compound; symmetry; functional; calculated smallest valence-to-conduction band gap at the same k-point [eV]
Sr₂ZrGeO₆; Amm2; GGA-PBEsol; 2.724